Calculated properties

r2SCAN predicts that MgHgS2 in Pmc21 has a S rms displacement from equilibrium along a, ⟨u_a²⟩^(1/2), at 298 K of 0.121 Å, a root-mean-square displacement of sulfur atoms along b at 298 K of 0.119 Å and an rms displacement of S along c at 298 K of 0.120 Å.

r2SCAN+U predicts that Eu5(PO4)3Cl in P63/m has a T_C of 4.6 K, a magnetic transition temperature (MFA) of 8.4 K, a Θ_CW of 6.7 K, a magnon bandwidth of 1.3 meV, a spin-wave stiffness of 1.4 meV Å² and an A_ex of 0.06 pJ/m.

r2SCAN with spin–orbit coupling predicts that LiBiMnBr6 in P-31c has a manganese orbital moment m_orb for S ∥ c of 0.013 Bohr magnetons and a Mn orbital moment for magnetization along [1 −1 0] of 0.013 Bohr magnetons.

r2SCAN gives LaPt2Cu in R-3m a platinum electric field gradient (V_zz) of 25.7 ×10²¹ V/m² and a Pt quadrupolar asymmetry parameter η_Q of 0.00.

r2SCAN predicts that YSc2Au2 in P4/mbm has a gold electric field gradient (V_zz) of 21.8 ×10²¹ V/m², an Au quadrupolar asymmetry parameter η_Q of 0.94, an Au quadrupolar coupling constant C_Q (absolute value) of 288 MHz and a highest zero-field quadrupole resonance frequency of the Au nuclei of 164 MHz.

r2SCAN gives Ti3NbC4 in Cmmm a vib. free energy (600 K) of -3 meV per atom.

r2SCAN with HSE06 band edges predicts that a titanium substitutional on niobium (TiNb) in monoclinic YNbO4 (Δμ at the growth limit of lowest defect ΔH_f) has a defect formation enthalpy with the Fermi energy at midgap of 0.02 eV.

r2SCAN predicts that Cr2TaO6 in P-31m has a T_C of 180 K, a magnetic transition temperature (MFA) of 223 K, a Θ_CW of 223 K, a magnon bandwidth of 71 meV, a spin-wave stiffness of 128 meV Å² and an A_ex of 2.8 pJ/m.

r2SCAN predicts that NiPd3 in Pmm2 has a number of 3d electrons per nickel atom in filled states of 8.6, a centroid of the occupied Ni 3d PDOS (E_F = 0) of -2.20 eV, a number of 4d electrons per palladium atom in filled states of 9.3 and a centroid of the occupied Pd 4d PDOS (E_F = 0) of -2.74 eV.

a learned potential predicts that amorphous germanium-antimony-selenium-sulfur (10 at.% Ge, 25 at.% Sb, 51.4 at.% Se and 13.7 at.% S) has a ⟨r⟩ of 2.525.

r2SCAN with HSE06 band edges predicts that a lithium substitutional on zinc (LiZn) in Zn2WO4 in C2/c (Δμ at the growth limit of lowest defect ΔH_f) has an E_f(q = +1, E_F = E_VBM) of -0.10 eV.

r2SCAN+rVV10 gives 193Ir Mössbauer spectroscopy of Ba4IrAuBr2 in P2/m a quadrupole splitting (QS) at the Ir site of -0.96 mm/s, an iridium electric field gradient (V_zz) of -6.04 ×10²¹ V/m² and an Ir quadrupolar asymmetry parameter η_Q of 0.41.

r2SCAN+rVV10 with HSE06 band edges predicts that Pm-3m LaAlO3(100) on Pnma Cd2GeAs4(001) has a valence band offset (film relative to the substrate) of -3.23 eV and a conduction band offset (film relative to the substrate) of 0.91 eV.

r2SCAN+rVV10 gives CaHgCl2 in R-3m a Hg quadrupolar coupling constant C_Q (absolute value) of 16.0 MHz and a highest zero-field quadrupole resonance frequency of the Hg nuclei of 8.01 MHz.

r2SCAN with spin–orbit coupling gives Ni7Pd in P-6m2 a palladium orbital moment m_orb for S ∥ c of 0.027 Bohr magnetons and an orbital moment of Pd for a-axis magnetisation of 0.028 Bohr magnetons.

r2SCAN predicts that ZrPtCu in I4mm has a zirconium electric field gradient (V_zz) of -0.26 ×10²¹ V/m², a Zr quadrupolar coupling constant C_Q (absolute value) of 1.10 MHz, a highest zero-field quadrupole resonance frequency of the Zr nuclei of 0.329 MHz, a platinum electric field gradient (V_zz) of -17.0 ×10²¹ V/m² and a Pt quadrupolar asymmetry parameter η_Q of 0.00.